First-principles data

Hf5Zn4Al in P4/mmm | hybrid DFT (HSE06) | near-Fermi-level density of states (DOS, window half-width ≈ 0.2 eV): 0.329 states/eV per atom | Hill shear modulus: 42.88 GPa | VRH-averaged elastic modulus E: 114.7 GPa | elastic modulus C11: 142.1 GPa | elastic modulus C12: 102.3 GPa | elastic modulus C13: 109.9 GPa
ordered Zr₀.₅Ti₀.₅VPd₆ in I4/mmm, no. 139 | DFT-PBEsol | volume per atom: 15 Å³ per atom
TiAu₄ in C2/m, no. 12 | PBEsol+DMFT | calculated band-gap energy: 0.0 eV
thiourea (CH₄N₂S) in Pnma, no. 62, under 6 GPa pressure | DD-r²SCANH | calculated Eg (direct): 5.265 eV
CoPt2Cu3 in Pmmm | PET-OMat-S (machine-learned potential) | bulk modulus B0: 176 GPa
gallium dibromide (GaBr₂) in C2/m, no. 12, under 3 GPa pressure | DFT (LDA) | volume per atom: 26 Å³ per atom
Ni₈GaGe₂ in Immm, no. 71 | DFT-PBEsol | θD from the mean sound velocity: 420.5 K
ordered Sr₀.₂Ca₀.₈Ag in P4/mmm, no. 123 | PET-OMat-S (machine-learned potential) | formation enthalpy: -0.3 eV/atom